Simulation summary

compound & space group & system & measured & theory & remark & result \\
\hline
(10-10) W$_3$Mo$_3$Al$_2$ surface & R32 & 4.0 Å film & - & HSE06 hybrid DFT & - & theoretical band-gap energy 0.0 eV \\
Zr$_5$Ti$_3$Cd$_4$Au$_4$ & Pm & - & - & DFT (PBEsol) & - & volume per atom 19 Å³ per atom \\
SrCa$_5$Zn$_6$ & C2/m & V$_{\mathrm{Zn}}^{0}$ (next to 7 Ca, 1 Sr and 6 Zn), 36-atom cell & - & rev-vdW-DF2 & - & average DOS within approximately ±0.4 eV of the Fermi level 0.701 states/eV per atom \\
CaMgYZn & F-43m & - & - & HSE06 hybrid DFT & doubtful: it includes the strain energy of another functional's geometry & E$_{form}$ -0.2 eV/atom \\
Cu3Au-type Pt3Sn & - & Re replacing Sn, 1 in 8 & - & DFT (PBEsol) & - & substitution energy 2.6 eV \\
Ta$_4$ZnGaC$_2$ & P-6m2 & - & - & DFT (PBEsol) & - & volume per atom 14 Å³ per atom \\
Sr$_4$Al$_2$InPbBi$_8$ & Pmm2 & - & - & TM & doubtful: it includes the strain energy of another functional's geometry & mixing energy relative to Sr$_2$AlInBi$_4$ and Sr$_2$AlPbBi$_4$ in the Pmma structure -2.013 meV per atom \\
(010) FeTi$_2$Si$_2$ surface & C2/m & 5.6 Å film & - & r2SCAN meta-GGA & - & WF 4.4 eV \\
Na2AgPbCl6 & R3 & F substituting for Cl (site 2 of 2), 1 in 24 & - & r2SCAN meta-GGA & - & cell length a 6.916 Å; unit-cell parameter c 18.77 Å; avg. dopant–NN distance (4 neighbors) 2.485 Å; relative change in mean atomic volume -1.054 % \\
(10-10) LaNi$_2$Ga surface & P6$_3$/mmc & 10.8 Å film & - & r²SCAN+rVV10 & doubtful & average DOS within approximately ±0.2 eV of the Fermi level 0.702 states/eV per atom \\
MgCdSi$_2$P$_4$ & I-4 & Ga$_{\mathrm{Cd}}$, 1 in 4 & - & HSE06 hybrid DFT & doubtful: it includes the strain energy of another functional's geometry & substitution energy 0.8 eV \\
BaZnCO$_3$F$_2$ & P6$_3$/m & - & - & HSE06 hybrid DFT & - & theoretical largest energy gap near the Fermi level 7.139 eV; theoretical energy gap between occupied and unoccupied states 7.139 eV \\
InGa$_3$Se$_4$ & P2/m & - & - & HSE06+D3 & - & theoretical band-gap energy 1.7 eV \\
Ti4Fe3Ni & Pmmm & Ta substituting for Ti (next to 8 Fe), 1 in 16 & - & DFT (PBEsol) & - & average DOS within approximately ±0.4 eV of the Fermi level 0.845 states/eV per atom \\
Sc3CAs & Cmcm & (100) surface, 3.5 Å film & - & r2SCAN meta-GGA & - & E$_{surf}$ 1.4 J m⁻² \\
La5Ga2 & C2/c & - & - & DFT (PBEsol) & - & smallest interatomic separation 3.085 Å \\
Ba3Pt7B2 & C2/m & Ga substituting for B, 1 in 6 & - & DFT (PBEsol) & - & substitution energy 0.4 eV \\
CuHg$_2$BSe$_4$ & I-4 & Cd$_{\mathrm{Cu}}$, 1 in 5 & - & PET-OMat-S+D3(BJ) (machine-learned potential) & - & substitution energy -0.2 eV \\
(10-11) mu-phase Ta$_6$Ni$_7$ surface & - & 8.2 Å film & - & r²SCAN+rVV10 & - & theoretical band-gap energy 0.0 eV \\
cadmium diarsenide (CdAs$_2$) & I4$_1$22 & - & band gap 1.0 eV (tetragonal) & sX-LDA & - & theoretical largest energy gap near the Fermi level 0.657 eV; theoretical energy gap between occupied and unoccupied states 0.657 eV \\
FeRh$_2$Ge & I4/mmm & - & - & DFT-LDA & - & average DOS within approximately ±0.2 eV of the Fermi level 0.959 states/eV per atom; mean carrier speed at the Fermi energy 2.626 10⁵ m/s; spin polarization ratio near the Fermi energy -59.44 %; largest on-site spin moment 2.802 μB \\
Ca$_2$La$_2$Ru & P2/m & Ni$_{\mathrm{Ru}}$, 1 in 6 & - & DFT (PBEsol) & - & average DOS within approximately ±0.4 eV of the Fermi level 0.999 states/eV per atom \\
Ti$_2$VMoC$_4$ & R3m & W$_{\mathrm{V}}$, 1 in 4 & - & DFT (PBEsol) & - & substitution energy 0.8 eV \\
(10-10) Ti$_5$In surface & P-62m & 13.1 Å film & - & HSE06 hybrid DFT & - & average DOS within approximately ±0.2 eV of the Fermi level 0.728 states/eV per atom \\
In3Ga4PAs6 & P1 & neutral Ga-on-As antisite (site 2 of 6), 28-atom cell & - & r2SCAN meta-GGA & - & mean radial shift ⟨Δr⟩ of the defect's first neighbours (negative if inward) -0.016 Å; maximum host-atom displacement 0.156 Å \\
InAlAsSb & P3m1 & - & - & LMBJ & - & theoretical largest energy gap near the Fermi level 0.657 eV; theoretical energy gap between occupied and unoccupied states 0.657 eV \\
(100) Ba$_2$SrB$_2$O$_6$ surface & C2/m & 8.5 Å film & - & r2SCAN meta-GGA & - & ionization energy 4.1 eV \\
Ti3Cr2N5 & Immm & (001) surface, 21.9 Å film & - & PBEsol+DMFT & - & largest long-lived d-shell local moment in the paramagnetic state 2.273 μB; largest instantaneous d-shell magnetic moment 2.691 μB \\
RuNi4 & Immm & (010) surface, 5.3 Å film & - & BEEF-vdW & - & magnetization M 0.5 μ_B/atom \\
PtPd$_3$Te$_8$ & P-3m1 & Fe$_{\mathrm{Pd}}$ (site 2 of 2), 1 in 9 & - & r²SCAN+rVV10 & - & substitution energy 1.2 eV \\
(110) V$_2$Cr$_2$GaSe$_8$ surface & Imm2 & 15.1 Å film & - & DFT (PBEsol) & - & theoretical band-gap energy 0.0 eV \\
(101) La$_2$Pt$_2$Au surface & P4/mbm & 12.1 Å film & - & HSE06 hybrid DFT & - & theoretical band-gap energy 0.0 eV \\